First-principles data

With HSE, we obtain for rhombohedral BiAlO3 in No. 161 a calculated band gap of 4.15 eV.